According to optB86b-vdW on r²SCAN geometries, W migration by the interstitial mechanism in Mo2N [I41/amd] (remark: not checked against measurements; the host's order may not be its lowest; the perfect host can distort, which makes this less sure; a lower, rearranged form of the interstitial may be missing) has an energy of the true interstitial relative to the lowest-energy configuration, in which it occupies a host site of 0.29 eV.